r2SCAN+D3(BJ) run on Mg3Br5Cl, two-dimensional crystal (remark: doubtful: it includes the strain energy of another functional's geometry) finished: ΔE_mix vs. isostructural 2D MgCl2 and 2D MgBr2 = 2.458 meV atom⁻¹